Simulation summary

Compound & Symmetry & Functional & Mean atomic volume [A^3/atom] \\
\hline
trigonal Al2LaScSi2 & P-3m1, no. 164 & LAK & 20.7 \\
monoclinic Al2InSe3 & C2/m, no. 12 & rVV10 & 27.4 \\
trigonal Eu2O2Se & P-3m1, no. 164 & PBEsol & 18.0 \\
monoclinic GeSnO4 & Cc, no. 9 & PBEsol & 18.8 \\